Simulation summary

Crystal; Symmetry; Case; Functional; Average linear-response Hubbard U (r2SCAN) [eV]; Average intersite interaction V with the ligands from r2SCAN linear-response theory [eV]
MnFeF6; C2/c; element: Mn; r2SCAN+U+V; 6.01; 1.34